Calculated properties

r2SCAN+U run on wolframite-type NiMoO4 finished: mean specific surface energy of the Wulff polyhedron = 0.81 J m-2, area fraction of the dominant facet family in the Wulff shape = 27 %, equilibrium crystal shape (ECS) flatness = 1.17, elongation of the equilibrium morphology = 1.2, Wulff shape sphericity Ψ = 0.92, formation energy of a 5 nm nanoparticle = -1.673 eV per atom
r2SCAN run on Ge1 Nd1 O8 Ta1 Th1 (space group C2, No. 5) finished: volume = 13.1 Å^3/atom
r2SCAN+rVV10 run on C3 S2 (space group Cmce, No. 64) finished: volume = 20.5 Å^3/atom
r2SCAN run on B1 W1(1 0 2) slab (space group Pnma, No. 62) finished: WF = 4.63 eV
HSE06 run on In1 N2 Y1 (space group Pna2_1, No. 33) finished: volume = 16.6 Å^3/atom
r2SCAN run on Cu3 Li1 (space group P6_3/mmc, No. 194) finished: elastic shear modulus = 39 GPa, elastic modulus (E) = 105 GPa
learned potential, on a structure that it relaxed and DFT didn't run on Cl2 Ir1 La2(0001) slab (space group P-3m1, No. 164), slab: large finished: E_ads of CO (MLIP energy and geometry, no DFT relaxation) = -0.09 eV
r2SCAN run on Ag2 Pt1 S1 (space group Cmcm, No. 63) finished: theoretical band gap = 0.00 eV
G0W0 from r2SCAN run on B2 Ge1 O6 Sr1 (space group R-3, No. 148) finished: one-shot GW band gap = 7.82 eV
r2SCAN run on Co3 Si4 V1 (space group R3, No. 146) finished: maximum atomic magnetic moment μ_max = 1.10 μB, μ_0M_s = 0.00 T, absolute spin polarisation at the Fermi level = 0.00 %, magnetic energy difference ΔE = E_other − EFM (lowest-energy other order) = -7 meV per magnetic atom
r2SCAN+D3 run on Sb3 Zr1 (space group P2_1/m, No. 11) finished: ΔHf = -0.43 eV per atom
r2SCAN, for its lowest face run on rock-salt HfC finished: surface formation energy per unit area = 1.86 J m-2, workfunction ϕ = 4.16 eV [expt.: work function = 3.4 eV]
r2SCAN run on enargite Cu3AsS4 finished: elastic shear modulus = 37 GPa, elastic modulus (E) = 96 GPa [expt.: Cu3AsS4 (phase not stated): shear modulus = 47.5 GPa (298 K, ultrasound), Young's modulus = 132 GPa (298 K)]
the study of doping limits (r2SCAN, against HSE06's band edges) run on Ag3 N1 O3 Se1 (space group R3c, No. 161) finished: n-type Fermi-level pinning position below the conduction band edge = 1.34 eV, p-type Fermi level limit above Ev = 2.10 eV
r2SCAN run on Mg2 Pt2 Sr1 (space group I4/mmm, No. 139) finished: volume = 21.6 Å^3/atom
r2SCAN run on B16 Mo19 Si5 (space group P-4m2, No. 115) finished: elastic shear modulus = 179 GPa, elastic modulus (E) = 446 GPa